Calculations on aluminum on the silicon site in Hf4SiN2 (Cmcm) (site fraction 1/4) with r²SCAN+SOC yield a density of states within about 0.4 eV of the Fermi level of 0.364 states/eV per atom.
With GGA-PBEsol, we obtain for Sn4GeSiC2 (Pm) a density of states within about 0.4 eV of the Fermi level of 0.258 states/eV per atom.